Calculated properties

When a regular O atom (as a self-trapping site) near the interface of SiO2 on the polar faces of 4H-SiC (model 3) (1.0 Å inside the amorphous SiO2 layer from interface 1, which it forms with the Si face ((0001)) of 4H-SiC, at a site with 2 bonds to Si) is calculated with DFT-HSE06 (remark: one site in one model), the net spin polarization N↑ − N↓ in charge state 0 is 0.00 μB.